| crystal | space group | system | functional | result |
|---|---|---|---|---|
| NbPO5 | P4/nmm | +4.5% shear strain between [001] and [100] | DFT (PBEsol) | me* 1.53 m_e |
| WMo2ReS8 | Pmm2, orthorhombic | -0.75% uniaxial strain along [001] | PBE+D3(BJ) | longest W bond length in the first coordination shell 2.403 Å; mean transverse strain ε_trans 0.137 % |
| InGaAl2O6 | R3, rhombohedral | -3.6% biaxial strain in the (0001) plane | DFT-LDA | reciprocal of the direction-averaged inverse hole effective mass 2.082 m_e; elastic strain energy 42.73 meV/atom; ⟨σ∥⟩ (tension positive) -20.70 GPa |
| Hf2SnGeO8 | Cmmm, orthorhombic | +1% biaxial strain in the (001) plane, other dimensions held | DFT (PBEsol) | calculated lowest direct band-gap energy E_dir 1.829 eV |